{"compound": "TiSiO4", "space_group": "P2", "system": "+2.25% uniaxial strain along [010]", "method": "rigid-ion Morse (force field)", "elastic strain energy [meV/atom]": 0.996, "uniaxial stress (tension positive) [GPa]": 0.924}
{"compound": "beta-InSe", "system": "(0001) plane strained biaxially by -0.8%", "method": "r2SCAN+D4", "elastic strain energy [meV/atom]": 1.026, "⟨σ_∥⟩ (tension positive) [GPa]": -0.695}
{"compound": "Ge1 Si4", "space_group": "C2/m, no. 12", "system": "+3% strain along the [010] axis, no transverse cell relaxation", "method": "SevenNet-l3i5 (machine-learned potential)", "elastic strain energy [meV/atom]": 8.642, "uniaxial stress (tension positive) [GPa]": 4.276}
{"compound": "Mo3 Se4 Te4 W1", "space_group": "P-6m2, no. 187", "system": "(0001) plane strained biaxially by +2%", "method": "rev-vdW-DF2", "remark": "doubtful", "elastic strain energy [meV/atom]": 9.383}